the gas-phase oxidative addition NbCp(CO)3 + NH3 → NbH(NH2)Cp(CO)3 / ωB97M-V//ωB97X-D3(BJ) (remark: this method missed its lab check on transition metals' reaction enthalpies) / Gibbs free energy of the products relative to the reactants at 100 °C and 1 bar: 9.6 kJ/mol / Gibbs free energy of the products relative to the reactants at 200 °C and 1 bar: 24.2 kJ/mol
α-aluminum oxide (R-3c, no. 167), lanthanum substitutional on aluminum next to a carbon substitutional on aluminum, ground-state configuration in each charge state / DFT (r2SCAN) (remark: its two charges lie on unlike sites or axes; not checked against measurements) / (1+/0) CTL above the VBM: 3.61 eV / pressure coefficient of ε(+1/0) − EV: -1 meV/GPa / pressure dependence of the (+1/0) level depth below EC, d(EC − ET)/dP: 50 meV/GPa
the gas-phase reaction MoO2(acac)2 + SiH3NHSiH3 → MoO2(N(SiH3)2)(acac) + Hacac, second reactant: a molecular model of an imide bridge; surface modeled: silicon nitride; Hacac: acetylacetone (enol), acac: acetylacetonate / transition-state theory with Eckart tunneling on ωB97M-V//ωB97X-D3(BJ) (ωB97X-V for some structures) (remark: not checked against measurements) / log10 of the per-collision reaction probability at 100 °C in the high-pressure limit: -9.5 / log10 of the per-collision reaction probability at 200 °C in the high-pressure limit: -8.9 / log10 of the per-collision reaction probability at 300 °C in the high-pressure limit: -8.4 / log10 of the per-collision reaction probability at 400 °C in the high-pressure limit: -8.1
wurtzite gallium(III) nitride, niobium substitutional on gallium, charge 0, spin 1, about C3v symmetry, nucleus: Ga with 4 N at 1.93 to 1.95 Å, 3.24 Å from the atom with the most spin, mean of 6 alike / PBEsol on HSE06 geometries (remark: the isotropic part lacks core polarization) / ⁶⁹Ga isotropic hyperfine coupling: 64.4 MHz / ⁶⁹Ga anisotropic hyperfine parameter b (A∥ = a + 2b): 1.67 MHz
intermediate of the gas-phase reaction Ru(C2H5)Cp(CO)2 + SiH3OH → Ru(OSiH3)Cp(CO)2 + C2H6, singlet, in which the incoming O or N is bound to a CO's carbon; second reactant: a molecular model of a lone silanol, in its smallest model; surface modeled: silica / ωB97X-D3(BJ) / S − S(separated reactants) at 298 K and 1 bar: -169.1 J/(mol K) / internuclear distance R(Ru–H) of the additional bond between the two reactant fragments: 1.84 Å / Mayer bond order of the extra ruthenium–hydrogen bond connecting the two reactant fragments: 0.20 / internuclear distance R(C–O) of the additional bond between the two reactant fragments: 1.39 Å / Mayer bond order of the extra carbon–oxygen bond connecting the two reactant fragments: 0.84 / internuclear distance R(O–Si) of the additional bond between the two reactant fragments: 2.64 Å
hexagonal boron nitride, hydrogen at an interstitial site next to a silicon substitutional on boron, at the measured lattice, charge +1, spin 1/2, about Cs symmetry, nucleus: B with 3 N at 1.42 to 1.47 Å, 2.65 Å from the atom with the most spin, mean of 2 alike / PBEsol on HSE06 geometries (remark: this charge is never the stable one) / a_iso(¹¹B): -0.76 MHz / axial part b of the boron-11 hyperfine tensor (where A∥ = a + 2b): 0.66 MHz / ¹¹B quadrupolar coupling constant CQ: 3.42 MHz / N↑ − N↓ in the atom's Voronoi cell: 0.009 electrons
hexagonal MoSi2(10-11) surface reaction Si3H8(ad) + F(ad) → SiH3SiH2SiH2(ad) + HF(ad) (Si termination) / harmonic transition-state theory on rev-vdW-DF2 (remark: this method missed its lab check on barriers; the surface itself rearranges) / common logarithm of the rate constant of the forward reaction in s⁻¹ per site, at 200 °C and unit coverages: -4.2 / common logarithm of the rate constant of the forward reaction in s⁻¹ per site, at 300 °C and unit coverages: -1.3 / common logarithm of the rate constant of the forward reaction in s⁻¹ per site, at 400 °C and unit coverages: 0.7
InGaZnO4 (amorphous, quench rate = 3 K/ps), O atom (bonded to 1 In, 1 Ga and 1 Zn; 2.66 Å from the defect) at an O vacancy with one H 2.4 Å away (charge -1; as H on metal; the missing O was bonded to 2 Ga and 1 Zn; the metals nearest to the vacant site are Zn at 1.4 Å, Ga at 1.4 Å, Ga at 2.0 Å, Zn at 3.4 Å and Zn at 3.7 Å) / HSE06 on r2SCAN geometries (remark: such values missed their lab check; a learned potential made the glass; it may ionize in a larger cell; metals trap two of the electrons, and in HSE06 such forms are almost never as stable as charge +1) / C_Q(¹⁷O): 5.45 MHz